crystal & symmetry & case & measured & theory & remark & result \\
\hline
tetragonal Mn2Fe2Al2Si5 & P-4c2 & - & - & HSE06 & - & calculated energy band gap 0.65 eV \\
monoclinic TaS3 & P21/m & - & - & r2SCAN & - & spectral width of the transparent region above the lowest plasmon frequency 0.00 eV; hyperbolic window width ΔE 1.44 eV; metric chroma (C*) 12; CIELAB L* 70; a* 1; b* 12 \\
orthorhombic Er7Ir2Se2 & Imm2 & - & - & r2SCAN & 4f moments left out & magnetic moment per atom 0.00 μ_B/atom \\
monoclinic Cs2TlAs3P4 & Cc & - & - & r²SCAN+rVV10 & - & ρ 4.25 g/cm³; energy relative to competing phases 25 meV/atom; cohesive energy (E_coh) 3.07 eV atom⁻¹ \\
hexagonal CsVW2S6 & P-62m & - & - & r²SCAN+rVV10 & - & magnetic moment per atom 0.00 μ_B/atom \\
hexagonal WSi2N4 & P63/mmc & - & - & r2SCAN & - & ΔHf -1.11 eV atom⁻¹ \\
AlWO4 & C2/m & (20-1) surface & - & r²SCAN+U+rVV10 & - & surface energy γ 1.22 J m⁻² \\
Mn2BiTe & P-6m2 & - & - & r2SCAN & - & ΔHf -0.23 eV atom⁻¹ \\
rhombohedral Ta3Ru2 & R-3m & - & - & r2SCAN & - & incompressibility 255 GPa \\
BN & Amm2 & - & BN (hexagonal, P63/mmc): linear thermal expansion coefficient = 41.5 10⁻⁶/K (along c) & a learned potential, quasi-harmonic to first order, on a structure that the potential relaxed and DFT didn't & - & coefficient of linear thermal expansion parallel to c at 300 K (machine learning force field) 2.4 10⁻⁶/K \\
orthorhombic PdScTe & Pnma & - & - & r2SCAN & - & magnetic moment per atom 0.00 μ_B/atom \\
tetragonal Ba7Zn2In2O7 & I4/mmm & - & - & a learned potential, harmonic, on a structure that the potential relaxed and DFT didn't & - & MLIP-predicted lowest ω_opt(Γ) (< 0 if imaginary) 8 cm⁻¹; MLIP highest zone-center phonon frequency without the non-analytical correction 395 cm⁻¹; lowest cell-doubling zone-boundary phonon frequency (MLIP, imaginary modes shown as negative) -51 cm⁻¹; most negative phonon frequency (MLIP, 0 if no imaginary modes) -51 cm⁻¹; MLIP maximum phonon frequency 406 cm⁻¹ \\